| compound | space group | system | theory | coefficient of linear thermal expansion (CLTE) at 300 K from MD simulations using a universal machine-learning potential [ppm/°C] |
|---|---|---|---|---|
| tetragonal Hf$_2$CoAl$_8$ intermetallic | #123 | temperature: 1600 | PET-MAD, by classical dynamics at 300 K | 12.5 |